First-principles data

europium(III) fluoride (P6_3/mmc) / PBEsol / PBEsol bandgap without the f bands for the valence state in the Hubbard-I approximation 7.7 eV
RbPrSe2 (R-3m) / PBEsol / PBEsol bandgap without the f bands for the valence state in the Hubbard-I approximation 1.7 eV
UZrB24 (R-3m) / PBEsol / PBEsol bandgap without the f bands for the valence state in the Hubbard-I approximation 0.0 eV